1. Ag2CuAsS4 [I-4], (110) surface, ending in S over AgAs, from the bulk band edges: DFT (r2SCAN) electron affinity 5.43 eV
2. BaSnO2 [P21/c], (100) surface, ending in O over Sn and O, from the bulk band edges: hybrid DFT (HSE06) electron affinity 3.35 eV
3. ordered GeTe0.2Se0.8 (510) [C2/m, monoclinic], Ge5TeSe4-terminated, with Ge5TeSe4 beneath, from the bulk band edges: hybrid DFT (HSE06) electron affinity 4.05 eV
4. B6 O18 Rh1 Sr6 Y1 (3-2-12) [R-3, rhombohedral], O-terminated, with O, O and O beneath, from the bulk band edges: hybrid DFT (HSE06) electron affinity 2.01 eV
5. Ba1 Cu1 Fe1 Lu1 O5 (103) [P4mm, tetragonal], terminated by a half layer of O, with Ba, O and Fe beneath, from the bulk band edges: r2SCAN+U electron affinity 4.35 eV
6. C14H8AgN5 (11-1) [C2/c, monoclinic], terminated by 2 H, with 2 C beneath, from the bulk band edges: r2SCAN+rVV10 electron affinity 3.31 eV
7. F3 Fe1 Na1 (001) [Cmcm, orthorhombic], F-terminated, with Fe beneath, from the bulk band edges: hybrid DFT (HSE06) electron affinity 2.01 eV
8. Cu4P3Se4 [P-1], (100) surface, ending in Cu over P, from the bulk band edges: hybrid DFT (HSE06) electron affinity 4.01 eV
9. Bi6MgNb3O18 [P1], (100) surface, ending in O over Bi, from the bulk band edges: hybrid DFT (HSE06) electron affinity 5.97 eV
10. celestine (SrSO4) [Pnma, orthorhombic], (100) surface plane, O-terminated, with Sr beneath, from the bulk band edges: hybrid DFT (HSE06) electron affinity -0.97 eV
11. Ag3FeF8 [P1], (100) surface, ending in 4 F over Ag2Fe, from the bulk band edges: DFT (r2SCAN) electron affinity 8.22 eV
12. LaNbO4 [I41/a], (101) surface, ending in LaO over O, from the bulk band edges: DFT (r2SCAN) electron affinity 0.93 eV
13. Hf2NiRuSb2 [I-42d], (101) surface, ending in half a plane of HfSb over Ru, HfSb and Ni, from the bulk band edges: hybrid DFT (HSE06) electron affinity 3.41 eV
14. F6 Mg1 Sn1 Zn1 (10-10) [P312, trigonal], Zn-terminated, with 2 F beneath, from the bulk band edges: hybrid DFT (HSE06) electron affinity 2.08 eV
15. HgCd2O3 [R-3m], (10-11) surface, ending in half a plane of O over Cd, from the bulk band edges: DFT (r2SCAN) electron affinity 5.23 eV
16. MgCdZn2O4 [I-42m], (001) surface, ending in half a plane of Zn over 2 O, from the bulk band edges: DFT (r2SCAN) electron affinity 4.44 eV